DFT results

formula & symmetry & method & result \\
\hline
TaZrTe3S & Pm & PBE+D3(BJ) & mean nearest-neighbour (NN) distance of sulfur for a coordination number of 3 2.494 Å; mean nearest-neighbour (NN) distance of tellurium for a coordination number of 3 2.846 Å \\
ZrVTeS7 & P1 & DFT-PBEsol & mean nearest-neighbour (NN) distance of sulfur for a coordination number of 3 2.435 Å \\
BiSbS$_{2}$Te & P2/m, No. 10 & PBE+D3(BJ) & mean nearest-neighbour (NN) distance of sulfur for a coordination number of 3 2.720 Å \\
WTeS & Cm & rev-vdW-DF2 & mean nearest-neighbour (NN) distance of sulfur for a coordination number of 3 2.416 Å; mean nearest-neighbour (NN) distance of tellurium for a coordination number of 3 2.742 Å \\
HfSnS$_{4}$ & P2/m, No. 10 & r²SCAN+D3(BJ) & mean nearest-neighbour (NN) distance of sulfur for a coordination number of 3 2.559 Å \\
Au6CdZrSeS5 & P1 & DFT-PBEsol & mean nearest-neighbour (NN) distance of sulfur for a coordination number of 3 2.433 Å \\